Calculated properties

| compound | space group | method | average volume per atom [Å3/atom] |
|---|---|---|---|
| tetragonal Ti-Al-Rh compound Ti2AlRh | P4/mmm | r2SCAN | 15.1 |